DFT results

Formula & Space group & Method & Shear modulus μ [GPa] & Young's modulus (Y) [GPa] \\
\hline
potassium vanadium oxide K3V3O8 & P-3m1 & r²SCAN+U & 36 & 90 \\
lanthanum thorium silicide LaTh2Si6 & I4_1/amd & r²SCAN & 41 & 108 \\
Ti3Se & Cmcm & r²SCAN & 68 & 176 \\
hafnium titanium carbide HfTi5C5 & C2/m & r²SCAN & 163 & 393 \\